Calculated properties

## Ag$_2$PbGeF$_8$ [#10]
r2SCAN results
nearest neighbours (Ge–F): 1.79 Å
nearest neighbours (Ag–F): 2.36 Å
nearest neighbours (Pb–F): 2.48 Å

## LaMg11Rh [C2/m]
r2SCAN results
nearest neighbours (Mg–Rh): 2.78 Å
nearest neighbours (Mg–Mg): 2.84 Å
nearest neighbours (La–Mg): 3.55 Å

## Cs$_3$BaGe$_2$Cl$_9$ [#164]
r²SCAN+rVV10 results
nearest neighbours (Ge–Cl): 2.59 Å
nearest neighbours (Ba–Cl): 2.96 Å
nearest neighbours (Cs–Cl): 3.64 Å

## LaPu$_2$O$_6$ [#71]
r2SCAN results
nearest neighbours (Pu–O): 2.28 Å
nearest neighbours (La–O): 2.45 Å

## K$_4$LiPa$_3$Se$_8$ [#166]
r²SCAN+rVV10 results
nearest neighbours (Pa–Se): 2.88 Å
nearest neighbours (Li–Se): 2.92 Å
nearest neighbours (K–Se): 3.26 Å

## Dy$_2$Au$_2$In [#127]
r2SCAN results
nearest neighbours (Au–Au): 2.88 Å
nearest neighbours (Dy–Au): 2.92 Å
nearest neighbours (Au–In): 3.11 Å

## MnSn$_3$Br$_8$ [#166]
r²SCAN+U+rVV10 results
nearest neighbours (Mn–Br): 2.73 Å
nearest neighbours (Sn–Br): 2.96 Å

## ZrTa$_3$V$_8$ [#156]
r2SCAN results
nearest neighbours (V–V): 2.49 Å
nearest neighbours (Ta–V): 2.86 Å
nearest neighbours (Zr–V): 2.97 Å

## A15 W$_3$Si [#223]
r2SCAN results
nearest neighbours (W–W): 2.46 Å
nearest neighbours (W–Si): 2.75 Å

## Zr2FeGe [P21/m]
r2SCAN results
nearest neighbours (Fe–Ge): 2.56 Å
nearest neighbours (Zr–Fe): 2.67 Å

## NpTaO4 [P2/c]
r²SCAN+U results
nearest neighbours (Ta–O): 1.88 Å
nearest neighbours (Np–O): 2.39 Å

## FrAgH$_2$ [#227]
r2SCAN results
nearest neighbours (Ag–H): 1.88 Å
nearest neighbours (Fr–H): 3.60 Å